Calculated properties

Compound  Symmetry  System  Method  Remark  Result
amorphous InGaZnO4 of low density (5.24 g/cm³)  -  O atom (bonded to 2 Ga and 1 Zn; 3.61 Å from the defect) at an O vacancy (charge 0; the missing O was bonded to 1 Ga and 2 Zn; nearest metals Ga at 1.6 Å, Zn at 1.7 Å, Zn at 2.1 Å, Zn at 2.9 Å and Ga at 3.0 Å)  HSE06 on r2SCAN geometries  such values missed their lab check; a learned potential made the glass; includes a lasting rearrangement of the glass  ¹⁷O C_Q -4.23 MHz
S substituting for Co at the Σ3 (112)[1-10] symmetric tilt grain boundary in fluorite CoSi2  -  one solute atom per 1.04 nm²  r2SCAN meta-GGA  not checked against measurements; the fracture surfaces are metastable  change in ideal work of separation per segregant atom, Rice-Wang thermodynamic model, segregant at its most favourable site on either fracture surface (negative if embrittling) -3.20 eV; areal change in separation energy caused by the solute, for the most favorable site on either fracture surface -0.49 J/m^2; solute segregation energy to the free surface of CoSi2, substitutional bulk reference, most favourable site on either fracture surface (negative favours segregation) -3.74 eV
gaseous MgHCl  -  name: chlorohydridomagnesium  binary-encounter-Bethe (BEB) theory on Hartree-Fock orbitals with an ωB97M-V threshold  not checked against measurements  total electron-impact ionization cross section at 100 eV 6.02 Å²; total electron-impact ionization cross section at 200 eV 4.43 Å²; total electron-impact ionization cross section at 500 eV 2.45 Å²; total electron-impact ionization cross section at 1000 eV 1.45 Å²
amorphous gallium zinc oxide with an atomic Ga:Zn ratio of 5:1  -  O atom (bonded to 2 Ga and 1 Zn at 1.83 to 1.97 Å), non-defective cell, melt-quench realization 2  LAK on r2SCAN geometries  such values missed their lab check; a learned potential made the glass  ¹⁷O C_Q 5.14 MHz
La2Rh3Si5  Ibam  r2SCAN structure, axes c < a < b  r2SCAN + Boltzmann transport with a constant relaxation time  this method missed its lab check on Hall coefficients for a constant mean free path  ordinary low-field Hall coefficient R_H for B ∥ a at 295 K (negative for electrons) -1.43 ×10⁻¹⁰ m³/C; normal Hall coefficient at 295 K (low field along b, negative for n-type conduction) -3.57 ×10⁻¹⁰ m³/C; low-field ordinary R_H (295 K, H ∥ c) -0.564 ×10⁻¹⁰ m³/C; low-field ordinary Hall constant at 295 K, averaged over field directions (positive if hole-like) -1.85 ×10⁻¹⁰ m³/C
HfO2:Sc (Pca2₁, 12.5% cation-site substitution, 3.12% of O sites vacant for charge balance)  -  (111) film, in-plane biaxial strain -2%, a single quasi-random Hf28Sc4O62 configuration  r2SCAN+rVV10  -  effective coordination number of scandium 6.1; d_mean(Sc), bond length 2.115 Å; effective coordination number of hafnium 6.6; d_mean(Hf), bond length 2.114 Å; effective coordination number of oxygen 3.4; d_mean(O), bond length 2.114 Å
clean GaAs(001) β2(2×4)  -  reaction GaCl3(g) → GaCl2* + Cl* (dissociative adsorption; GaCl2 goes to the Ga atom and Cl to the As atom) at a threefold atom at the trench's edge and the dimer atom that it bears (bare Ga and bare As), surface supercell of 2.55 nm²  ωB97M-V//r2SCAN+rVV10  r2SCAN+rVV10 missed its lab check on barriers; one fragment hasn't reached its own site; other bonds change too  reverse barrier height E_b,rev 0.09 eV
AlN  P63mc  ordered alloy with Cd on 1 of 8 Al sites, wurtzite structure, neutral Al7CdN8 cell of symmetry P3m1, in shear on (10-10) along [-12-10], other stresses relaxed  r2SCAN meta-GGA  on a k-mesh that may miss the band edges  calculated E_g at a shear strain of 17.5% (highest filled to lowest empty state, 0 if the solute contributes carriers) 0.00 eV; calculated E_g at a shear strain of 21% (highest filled to lowest empty state, 0 if the solute contributes carriers) 0.00 eV; calculated E_g at a shear strain of 24.5% (highest filled to lowest empty state, 0 if the solute contributes carriers) 0.00 eV; calculated E_g at a shear strain of 26.2% (highest filled to lowest empty state, 0 if the solute contributes carriers) 0.00 eV; calculated E_g at a shear strain of 28% (highest filled to lowest empty state, 0 if the solute contributes carriers) 0.00 eV
surface step AlH2(N(CH3)2)* → AlH2* + N(CH3)2* on the Al/Ir-terminated IrAl(110) surface  -  -  harmonic transition-state theory on rev-vdW-DF2  this method missed its lab check on barriers; a bond is so stretched that an adsorbate may be little more than its pieces  log10 k_fwd (s⁻¹) at 200 °C 1.1; log10 k_fwd (s⁻¹) at 300 °C 2.9; log10 k_fwd (s⁻¹) at 400 °C 4.1; common logarithm of the rate constant of the back reaction in s⁻¹ per site, at 300 °C and unit coverages 10.0
otherwise H-passivated Si(001)-(2 × 1) surface  -  reaction GeH3C4H9(g) → GeH2C4H9* + H* (dissociative adsorption) at the two atoms of one dimer (bare Si and bare Si), simulation cell of area 2.36 nm²  rev-vdW-DF2//r2SCAN+rVV10  not checked against measurements  adsorption energy E_ads of the reactant (negative = exothermic) -0.65 eV; E_rxn of the product vs. separated reactants -2.52 eV
(Mg, Ta) co-doped TiO2 in the α-PbO2 structure (4 Mg and 8 Ta on Ti sites per 12 f.u.)  -  lowest-energy configuration found, relaxed to zero stress, space group P-1  r2SCAN+rVV10  not checked against measurements; the α-PbO2-type cell's phonons weren't tested  smallest lattice constant 4.689 Å; middle value of the three lattice constants 5.059 Å; maximum lattice parameter 5.660 Å; volume per f.u. 33.56 Å3; max. displacement from ideal site 0.15 Å
amorphous In-Zn oxide (In:Zn = 1:3)  -  O atom (neighbours Zn at 1.84 Å (which has 3 O), Zn at 2.01 Å (4 O), Zn at 2.08 Å (4 O), Zn at 2.35 Å (5 O); 3.54 Å from the defect) at an O vacancy (charge +2; the missing O was bonded to 1 In and 3 Zn; nearest metals In at 2.1 Å, Zn at 2.3 Å, Zn at 2.7 Å, Zn at 3.1 Å and Zn at 3.2 Å), 1 eV broadening, energy scale calibrated to ZnO's measured peak  r2SCAN with half a core hole  such values missed their lab check; a learned potential made the glass  O K-edge absorption onset at a cross section of 0.25 Mb 530.95 eV; spectral centroid E_c of the oxygen K-edge absorption in the range 528 to 548 eV 538.50 eV; energy of the 1st of 3 peaks in the oxygen K-edge X-ray absorption spectrum 535.0 eV; absorption peak position E_peak at the O K edge (peak 2 of 3) 541.0 eV; O K-edge absorption peak energy (3rd of 3 peaks) 544.9 eV
the gas-phase reaction ZnMe(OtBu) → ZnMe(OH) + Me2C=CH2  -  -  transition-state theory on CCSD(T)//PBE0-D3(BJ)  not checked against measurements  base-10 logarithm of the high-pressure limiting rate constant (in s⁻¹) at 200 °C -15.0; base-10 logarithm of the high-pressure limiting rate constant (in s⁻¹) at 300 °C -9.9; base-10 logarithm of the high-pressure limiting rate constant (in s⁻¹) at 400 °C -6.3
bare TiN(100) slab  -  reaction [C4H7O]* + Ru(chd)(CO)3 → [C4H7O]Ru(chd)(CO)2* + CO (Ru(chd)(CO)3 = tricarbonyl(1,3-cyclohexadiene)ruthenium) at a full inhibitor layer of butanal (bound by butanal → C4H7O* + ½ H2; 5.6 per nm²), supercell area of 1.78 nm²  optB88-vdW//r2SCAN+rVV10  not checked against measurements; from a constrained structure, not a true saddle; its electronic state is in doubt  energy barrier with respect to the adsorbed state 4.90 eV
fluorine-covered MgO(111) starting from 13.1 bridge-bonded F per nm², after 1.1 substitutions per nm² of one O by 2 F  -  cell area 0.92 nm²  rev-vdW-DF2//r2SCAN+rVV10  a rebuilt layer, which a real surface needn't reach  ΔV_vac relative to the unmodified surface, referenced to the bulk-like potential in the slab interior 1.19 eV
Cu2Al3  P-3m1  0.2 at.% excess Al  r2SCAN + transition-state theory with r2SCAN vibrations  this method missed its lab check on diffusion in compounds; a lower path may exist  activation energy for net-transport (non-tracer) diffusion of Cu in the basal plane at 300 °C 1.48 eV; lg(D_⊥c/(cm²/s)) of Cu, net-transport non-tracer diffusivity, T = 100 °C -21.2; lg(D_⊥c/(cm²/s)) of Cu, net-transport non-tracer diffusivity, T = 300 °C -14.5; lg(D_⊥c/(cm²/s)) of Cu, net-transport non-tracer diffusivity, T = 400 °C -12.6; in-plane (basal) D_0 for net mass transport of Cu, non-tracer 0.03 cm²/s; ΔV* for Cu diffusion ⊥ c (net transport, not tracer) 1.00 atomic volumes
gas-phase reaction Si(CH3)3(OCH3) + SiF(OH)(OSiH3)2 → Si(CH3)3(OSiF(OSiH3)2) + CH3OH  -  second reactant: a molecular model of a silanol beside a fluoride; surface modeled: silica  PW6B95-D3(BJ)//ωB97X-D3(BJ)  not checked against measurements  reaction enthalpy ΔH_r (298 K) -28.6 kJ/mol
NiCl2 adsorbed on Ni-terminated δ-Ni2Si(100) (axes b < a < c)  -  -  r2SCAN+rVV10//rev-vdW-DF2  the same calculation in rev-vdW-DF2 missed its lab check on binding energies  ΔG of adsorption at 200 °C and a pressure of 10 Pa, harmonic adsorbate model -2.39 eV; ΔG of adsorption at 300 °C and a pressure of 10 Pa, harmonic adsorbate model -2.12 eV; ΔG of adsorption at 400 °C and a pressure of 10 Pa, harmonic adsorbate model -1.86 eV
regular O atom near the interface of SiO2 on the polar faces of 4H-SiC  -  0.9 Å into the amorphous SiO2 from interface 1, the Si face, (0001), of 4H-SiC against SiO2, total charge +1, reaction: H in a bond of the channel → H on the interface's O  r2SCAN meta-GGA  one path at one site in one model; only H's modes are counted; not checked against measurements  ZPE correction to E_a,fwd with ordinary hydrogen (protium) -0.105 eV; ZPE correction to E_a,fwd with D in place of H -0.075 eV; zero-point energy correction to the reverse barrier for hydrogen -0.139 eV; zero-point energy correction to the reverse barrier for deuterium -0.098 eV; zero-point energy contribution to ΔE of reaction, with hydrogen 0.033 eV; ZPE correction to ΔE_rxn with D in place of H 0.023 eV
N(CH3)2 adsorbed on the Cl-precovered (7.5 nm⁻²), Al/Ni-terminated NiAl(110) surface  -  A = 0.94 nm²  r2SCAN+rVV10//rev-vdW-DF2  the same calculation in rev-vdW-DF2 missed its lab check on clean surfaces  E_f [CH4(g)/NH3(g)/H2(g) reference] 1.88 eV; weakening of adsorption relative to the clean surface (positive if weaker) 0.18 eV
clean tungsten (110) surface  -  reaction PC4H11O3* → PC4H10O2* + HO* at a full inhibitor layer of butylphosphonic acid (bound by BuPO3H2 → PC4H10O3* + ½ H2; 5.4 per nm²), supercell area of 1.48 nm²  transition-state theory on rev-vdW-DF2//r2SCAN+rVV10  r2SCAN+rVV10 missed its lab check on layers' densities and losses; an unconfirmed saddle; other bonds change too; the products may lie far above their lowest places; with estimated vibrations  log10 of the reverse rate constant in s⁻¹ at 250 °C 7.0
Si2H6* → SiH3SiH2* + H* on Ru(0001) precovered with 11.8 Si/nm²  -  A = 1.02 nm²  RPBE//rev-vdW-DF2  the surface itself rearranges; the layer rearranges into a lower form than its reference; the layer has a lower arrangement that the search missed  reverse activation barrier from the separately adsorbed products 1.71 eV
amorphous HfO2 (6.7 F nm⁻²)  -  reaction HfI* + F* + SiI4(g) → HfI2* + SiFI3(g) at a top Hf atom (originally bonded to 5 F and 1 O), cell area 1.19 nm²  rev-vdW-DF2//r2SCAN+rVV10  not checked against measurements; a state may be metastable; one patch of a glass that a learned potential made; the surface is metastable, as it has a lower form  reaction energy ΔE for taking up the ligand -0.04 eV
α-quartz SiO2(0001) with a silanol number of 9.7 OH/nm² (all geminal)  -  etch step (*O)2SiF2 + CH2F2(g) → (*O)SiF3 + *OCH2F (CH2F2 breaking the Si-O back bond), in-plane cell area of 1.44 nm²  r2SCAN+rVV10  charges from the smooth valence density  Bader charge of the reacting O atom at the transition state -1.51 e; Bader charge of the reacting Si atom at the transition state 3.29 e; Bader charge of the reacting C atom at the transition state 0.75 e; Bader charge of the reacting F atom at the transition state -0.83 e
wurtzite ZnO  P63mc  In on Zn's site next to a vacancy of Zn, charge +1, spin 1, about Cs symmetry, nucleus: O with 3 Zn at 2.00 to 2.02 Å, with the most spin, mean of 2 alike  PBEsol on HSE06 geometries  -  isotropic hyperfine parameter a for ¹⁷O -8.62 MHz; anisotropic part b of the ¹⁷O hyperfine interaction (A∥ = a_iso + 2b) -28.2 MHz; ¹⁷O quadrupolar coupling constant C_Q -2.89 MHz; ∫(ρ↑ − ρ↓) dV over the atom's Voronoi cell 0.424 electrons
the reaction SiC* → C* + Si* on Si-terminated Mo3Si(110)  -  -  rev-vdW-DF2  this method missed its lab check  forward barrier E_a,fwd, referenced to the adsorbed reactant 0.87 eV
the gas-phase ligand exchange InCl3 + Al(CH3)3 → In(CH3)Cl2 + Al(CH3)2Cl  -  -  PW6B95-D3(BJ)//ωB97X-D3(BJ)  not checked against measurements  reaction enthalpy ΔH_r (298 K) -72.3 kJ/mol
gas-phase dissociation AlMe2(SiMe3)⁺ → AlMe2⁺ + SiMe3  -  -  ωB97M-V//ωB97X-D3(BJ)  not checked against measurements  reaction energy for dissociation at 0 K 1.52 eV
SiHMe3 adsorbed on fluorinated monoclinic ZrO2(-111), with 18.0 F per nm²  -  coverage 0.75 per nm², intact  r2SCAN+rVV10  the surface is metastable, as it has a lower form; a bond of the surface opens  shortest bond from adsorbate H to surface Zr 2.18 Å; maximum adsorption-induced Si–H bond length change 0.046 Å; maximum adsorption-induced Si–C bond length change -0.015 Å
Fe adatom on a free-standing 1H-MoS2 monolayer containing a single top-layer S vacancy  -  -  r2SCAN+rVV10  this method missed its lab check  −ΔE_ads at the most stable site, relative to the free atom 3.76 eV; energy at the penetration transition state, referenced to the free atom -0.29 eV; ΔE at the most stable site vs. bulk Fe 1.12 eV; energy of the penetration transition state referenced to bulk Fe 4.60 eV; ΔE at the most stable site, relative to an adatom on the defect-free sheet -1.69 eV; energy change from an adatom on the pristine sheet to the transition state for crossing the sheet 1.79 eV
gas-phase dissociative ionization e⁻ + SiH3(NEt2) → SiH3⁺ + NEt2 + 2 e⁻  -  -  PBE0-D3(BJ)//ωB97X-D3(BJ)  not checked against measurements  0 K thermochemical limit for the reaction 11.77 eV
an isolated pair of neutral B and Ba atoms  -  lowest electronic state found  scalar-relativistic r2SCAN  -  E(HOMO) at a distance of 0.15 Å -2.50 eV; E(HOMO) at a distance of 0.2 Å -2.53 eV; E(HOMO) at a distance of 0.25 Å -2.60 eV; E(HOMO) at a distance of 0.3 Å -2.75 eV; E(HOMO) at a distance of 0.35 Å -3.01 eV; E(HOMO) at a distance of 0.4 Å -2.55 eV